First-principles data

gas-phase dissociative ionization e⁻ + IrCp(CO)(OH2) → Ir(CO)(OH2) + Cp⁺ + 2 e⁻
functional: r²SCAN-D4//ωB97X-D3(BJ)
remark: not checked against measurements
thermochemical reaction threshold ΔE(0 K): 10.95 eV